HSE06 hybrid DFT gives CuZn2GaTe4 (I-42m, No. 121) a theoretical lowest direct bandgap of 1.70 eV.
HSE06 hybrid DFT predicts that Y2Te3 (diyttrium tritelluride) (Fddd, No. 70) has a theoretical lowest direct bandgap of 1.29 eV.
HSE06 hybrid DFT gives Sb2Si3O9 (P63/m, No. 176) a theoretical lowest direct bandgap of 5.89 eV, a bandgap calculated with spin–orbit coupling (SOC) of 5.64 eV, a crystallographic density D_x of 3.93 g/cm³ and a formation energy ΔE_cp relative to the most competing phases of 8 meV per atom.
HSE06 hybrid DFT gives B2CS (I-42d, No. 122) a theoretical lowest direct bandgap of 2.22 eV.
HSE06 hybrid DFT gives CsSmGeS4 (P212121, No. 19) (remark: 4f levels left out) a theoretical lowest direct bandgap of 3.59 eV.
HSE06+D3 predicts that AgCuAl2Te4 (I-4) (no spin) has a theoretical lowest direct bandgap of 2.33 eV and a crystallographic density D_x of 5.51 g/cm³.
HSE06 hybrid DFT predicts that SnBr2F2 (C2/c) has a theoretical lowest direct bandgap of 3.43 eV and a bandgap calculated with spin–orbit coupling (SOC) of 3.18 eV.
HSE06 hybrid DFT gives Ag2HgSiSeS3 (Pc, No. 7) a theoretical lowest direct bandgap of 1.97 eV and a bandgap calculated with spin–orbit coupling (SOC) of 1.93 eV.